First-principles data

RPA@r²SCAN predicts that wurtzite HgS [P63mc] has an energy relative to the P3221 structure of 57.50 meV/atom.